Mg3S2Se in Cm by r2SCAN => energy relative to the Cc order 2.612 meV/atom